1. (210)-oriented ZnCuNi2 surface (Pmma), slab: large: RPBE DFT (RPBE) adsorption energy for O* 0.48 eV
2. (0001)-oriented Ir15Os4Mo5 surface (P-6m2): RPBE DFT (RPBE) adsorption energy for O* -0.10 eV, DFT (RPBE) adsorption energy for N* -0.25 eV, RPBE adsorption energy difference E_ads(N) − E_ads(O) -0.15 eV
3. (001)-oriented Zn7Fe40Ti surface (P-42m): RPBE DFT (RPBE) adsorption energy for O* -0.53 eV, DFT (RPBE) adsorption energy for C* 1.18 eV, RPBE adsorption energy difference E_ads(C) − E_ads(O) 1.72 eV
4. Co3Pt (Pmma), (112) surface, slab: large: RPBE DFT (RPBE) adsorption energy for O* 0.10 eV
5. (0001)-oriented hexagonal SnFe surface: RPBE DFT (RPBE) adsorption energy for O* -0.15 eV
6. YB4 (P4/mbm), (221) surface: RPBE DFT (RPBE) adsorption energy for O* -2.37 eV
7. (114)-oriented Cu2Pd5La surface (I4/mmm): RPBE DFT (RPBE) adsorption energy for O* 0.55 eV, E_ads of CO (RPBE) -1.59 eV, RPBE adsorption energy difference ΔE_O − ΔE_CO 2.13 eV
8. (01-12)-oriented WTi3Sc4N8 surface (R-3m): RPBE DFT (RPBE) adsorption energy for O* -1.36 eV, E_ads of OH (RPBE) -0.97 eV, RPBE adsorption energy difference ΔE_O − ΔE_OH -0.39 eV